Formula	Symmetry	System	Method	Remark	Mean electron mass [electron masses]
Br4CN2S3	Pna21	-	rVV10	doubtful	5.68
chalcopyrite magnesium silicon diphosphide	-	uniaxial strain ε = -1.5% along [110]	DFT-HSE06	-	0.33
C6H10S2	P21/c	+0.75% (001) biaxial strain	HISS	-	0.83
KO3RbSn2	R-3m	-	DFT-r2SCAN	-	0.31
Al4As7B3	R3m	-	DFT-r2SCAN	-	0.13
Bi2ScSbTe6	Pm	-	DFT (LDA)	doubtful	0.27
orthorhombic potassium metaaluminate	-	+1.6% biaxial strain in (001), no Poisson relaxation	HLE16	-	0.53
ordered Al0.8Ga0.2P0.6As0.4	Cm	-	DFT-PBEsol	doubtful	0.32
PbS3Sn	Cmcm	-	r2SCAN+SOC	-	0.59
BrCs2N3	P4/mbm	-	rSCAN	doubtful	0.70
O9Pb3Ti2Zr	Pm	uniaxial strain ε = +2.4% along [001]	DFT-r2SCAN	doubtful	1.70
Mg2Cd3S4Te	R3m	-	DFT-HSE06	-	0.20
Nb2Rh2AlSb	I-42d	-	DFT-r2SCAN	doubtful	0.20
C7H6FN3O4S2	P1	-	r2SCAN+D3(BJ)	doubtful: the cell isn't fully relaxed	5.39
Cd3PbS2Te2	R3m	-	WC	-	0.16
LaN2OTa	Fmmm	-0.75% (001) biaxial strain	DFT-PBEsol	-	0.35
ordered ZnTe0.25S0.25Se0.5	Cm	-	DFT-r2SCAN	-	0.15
CsNaOsO4	I-4	+2% uniaxial strain along [001], other dimensions held	DFT-HSE06	-	4.95
Fr2NiH4	I4/mmm	at 3 GPa	DFT-PBEsol	-	0.43
C18H16S2	P21/c	-	HSEsol	-	2.59
ordered BiSbS0.5Te2.5	R3m	uniaxial strain ε = +2% along [11-20]	rev-vdW-DF2	doubtful: the gap is so narrow that the bands may be inverted	0.16
LaLi2SSbTe3	Pm	-	DFT-PBEsol	doubtful	0.43
Br3CF3Ge	C2/m	under 1 GPa pressure	rVV10	-	1.54
Cl8Cs2Hg2Pd	C2/m	-	M06-SX	-	1.65
Ag3BiGa2Se6	I-4	-	DFT-r2SCAN	-	0.64
C8H7SbO2	P21	-	rVV10	-	2.13
Br6Cs2KY	Fm-3m	+3.6% (001) biaxial strain	DFT-PBEsol	-	0.37
AuO6ScSr2	Fm-3m	under 6 GPa pressure	DFT-r2SCAN	doubtful	0.50
ordered Mg0.25Cd0.75S0.625Se0.375	P3m1	-	DFT-r2SCAN	-	0.17
tin(IV) sulfide	-	two-dimensional structure, isotropic in-plane strain of +2.4%	GLLB-SC	-	0.42
ordered Hg0.25Cd0.25Zn0.5Te0.25Se0.75	Pm	-	DFT-r2SCAN	doubtful: the gap is so narrow that the bands may be inverted	0.05
C12H12N2Te2	P-1	under 6 GPa pressure	HSE06+D3(BJ)	-	0.69